Simulation summary

low-density amorphous structure of InGaZnO4 at 5.53 grams per cubic centimetre, O atom (bonded to 2 Ga and 1 Zn at 1.82 to 1.94 Å), pristine, quenched model 8 | HSE06 on r²SCAN geometries (remark: such values missed their lab check; a learned potential made the glass) | NQCC C_Q for ¹⁷O 5.43 MHz